Computed values

With DD-RSH-CAM, we obtain for interstitial Au in GaAl7N8 in Cm (an ordered alloy) a nearest-neighbor Au-N distance (charge state +1) of 1.95 angstrom and a nearest-neighbor Au-N distance (charge state -1) of 2.12 angstrom.
Calculations on a gold dopant on an aluminum site (Au(Al)) in Al₇BN₈ in #8 (ordered alloy, Wyckoff position 4b, coordinated by 4 N at an average distance of 1.90 Å) with r²SCAN yield a nearest-neighbor Au-N distance (charge state -1) of 2.10 angstrom, an Au displacement from the ideal lattice site, charge state -1 of 0.44 angstrom, a nearest-neighbor Au-N distance (charge state -2) of 2.11 angstrom and an Au displacement from the ideal lattice site, charge state -2 of 0.54 angstrom.